Calculated properties

Cd6Se4TeS [Cm]
functional: r2SCAN
mean electron effective mass: 0.10 m_e

CsH2PO3S [Cm]
functional: PBEsol
mean electron effective mass: 0.43 m_e

Bi4Te4SeS [P2/m]
functional: r2SCAN+D4
mean electron effective mass: 0.11 m_e

YAg2GaS4 [I-4]
functional: HSE12s
mean electron effective mass: 0.31 m_e

MoCdInF6 [P312]
functional: r2SCAN
mean electron effective mass: 0.67 m_e

Ga$_4$GeSb$_2$Te [I-42m, #121]
functional: r2SCAN
mean electron effective mass: 0.03 m_e

Al$_5$P$_3$O$_3$ [Pmm2, #25]
functional: r2SCAN
mean electron effective mass: 0.40 m_e

LiAgCaPbBr$_6$ [R3, #146]
functional: TASK
mean electron effective mass: 1.83 m_e